HSE06 predicts that Mg on Si's site in 4H-SiC (P63mc) (site 2a at 0 0 0) has a full width at half maximum of the emission band at 300 K for electron capture at charge -1 of 0.39 eV. r2SCAN gives neutral Va_C in Hf3Al3C5 (P6_3/mmc, No. 194) (site 4e at 0 0 0.15, C-rich) a formation energy E_f of 2.5 eV.